Compound & Space group & System & Theory & Result \\
\hline
RhAl & Pm-3m & Nb on Rh's site & RPBE on r2SCAN geometries & Nb site moment, m(Nb) 0 Bohr magnetons \\
Zr & P63/mmc, hexagonal & Nb diffusing by the vacancy mechanism, on Zr's site, paired with a vacancy of Zr & r2SCAN & local magnetic moment on Nb in the transition state 0 Bohr magnetons; transition-state relaxation volume -17.9 Å^3; shortest Nb-Zr interatomic distance at the saddle point 2.72 Å \\